P$_8$O$_{17}$ (P1); r²SCAN+D4; density ρ: 2.40 g cm⁻³; decomposition energy ΔE$_d$ (compound minus competing phases): 84 meV per atom
MgFeScS$_4$ (Imma); DFT (r2SCAN); ΔH$_f$: -1.4 eV atom⁻¹
Pr$_2$CoAlO$_6$ (P2/c); DFT (r2SCAN) (remark: 4f moments left out); total magnetic moment per atom: 0.0 μ_B/atom
Sr3Sc2Si3O12 (Ia-3d), compare: mixture; DFT (PBEsol); V$_{PBEsol}$: 12.23 Å³ per atom; formation energy calculated with the PBEsol functional: -3.227 eV atom⁻¹
KCrSe2 (R-3m); DFT (r2SCAN); density ρ: 4.40 g cm⁻³; decomposition energy ΔE$_d$ (compound minus competing phases): -57 meV per atom; cohesive energy of the solid: 3.48 eV atom⁻¹
TiIrO4 (Cmmm); DFT (r2SCAN); ΔH$_f$: -2.1 eV atom⁻¹
CsSrTeCl (P4/nmm); DFT (r2SCAN); calculated E$_g$: 2.5 eV
ScPdIn (P$\bar{6}$2m); DFT (r2SCAN); ΔH$_f$: -0.8 eV atom⁻¹
Co$_2$TeO$_6$ (P312); hybrid DFT (HSE06); bandgap calculated with the HSE06 hybrid functional: 1.92 eV
Lu3SnB (Pm-3m); DFT (r2SCAN); calculated E$_g$: 0.0 eV
PbBiO$_2$F (P$\bar{1}$); DD-r²SCANH with spin-orbit coupling; smallest vertical gap relative to the band gap E$_g$, both from DD-r2SCANH: 0.07 eV
FeNbCl$_6$ (C2); r²SCAN+U; V/N: 27 Å³ per atom
LiCaMn$_6$O$_8$ (Fm$\bar{3}$m); DFT (r2SCAN); V/N: 11 Å³ per atom
AgFeBr$_4$ (I$\bar{4}$); r²SCAN+rVV10; V/N: 30 Å³ per atom
GdNiZnGa$_3$ (Cmcm); a learned potential, quasi-harmonic to first order, on a structure that the potential relaxed and DFT didn't; linear thermal expansion coefficient α$_c$ at 300 K calculated with a machine learning interatomic potential: 15.8 10⁻⁶/K
Co$_2$TiO$_4$ (Cmmm); r²SCAN+U+rVV10; total magnetic moment per atom: 0.0 μ_B/atom
Li$_2$FeSiO$_4$ (I2$_1$2$_1$2$_1$); r²SCAN+U; total magnetic moment per atom: 0.0 μ_B/atom
LiCrVSe3 (R-3); r²SCAN+rVV10; density ρ: 5.36 g cm⁻³; decomposition energy ΔE$_d$ (compound minus competing phases): 15 meV per atom; cohesive energy of the solid: 4.15 eV atom⁻¹
Li$_2$HgPd$_2$O$_4$ (C2/m); DFT (PBE); V/N: 13 Å³ per atom
NbTe$_2$Cl$_6$ (C2/m); r²SCAN+rVV10; calculated E$_g$: 1.1 eV
ilmenite-type NaNbO$_3$; DFT (r2SCAN); modulus of rigidity: 43.6 GPa; modulus of elasticity: 112 GPa
Tl$_2$HgPdF$_6$ (C2/m); DFT (r2SCAN); density ρ: 8.13 g cm⁻³; cohesive energy of the solid: 3.09 eV atom⁻¹
LiOH·H$_2$O (C2/m); r²SCAN+D4; calculated minimum direct band gap: 5.70 eV
Cr$_3$Mn$_4$C$_3$ (P6$_3$mc); DFT (PBE); density ρ: 7.52 g cm⁻³; decomposition energy ΔE$_d$ (compound minus competing phases): 17 meV per atom; cohesive energy of the solid: 5.24 eV atom⁻¹; total DOS at the Fermi energy: 0.91 per eV per atom